periclase (MgO), P dopant on an O site (P_O), charge +2, spin 1/2, about C2 symmetry, nucleus: Mg with 5 O at 1.93 to 2.18 Å and 1 P at 2.41 Å, 2.41 Å from the atom with the most spin, mean of 2 alike / r²SCAN on HSE06 geometries (remark: this charge is never the stable one; the isotropic part lacks core polarization) / ²⁵Mg isotropic hyperfine coupling constant -8.66 MHz / anisotropic ²⁵Mg hyperfine coupling constant b (A∥ = a + 2b) -2.08 MHz
α-quartz O2Si in P3221, Mg dopant on a Si site paired with a N dopant on an O site (Mg_Si–N_O), charge 0, spin 1/2, about C1 symmetry, nucleus: Mg with 3 O at 1.84 to 2.30 Å and 1 N at 2.10 Å, part of the defect, 2.1 Å from the atom with the most spin / DD-PBE0 on HSE06 geometries (remark: the isotropic part lacks core polarization) / ²⁵Mg isotropic hyperfine coupling constant 2.74 MHz / anisotropic ²⁵Mg hyperfine coupling constant b (A∥ = a + 2b) -0.34 MHz
alpha-Al2O3 in R-3c, Mg on Al's site next to interstitial H, charge +2, spin 1, about C1 symmetry, nucleus: Mg with 6 O at 1.89 to 2.18 Å, part of the defect, 3.32 Å from the atom with the most spin / DD-PBE0 on HSE06 geometries (remark: the isotropic part lacks core polarization) / ²⁵Mg isotropic hyperfine coupling constant 0.07 MHz / anisotropic ²⁵Mg hyperfine coupling constant b (A∥ = a + 2b) -0.08 MHz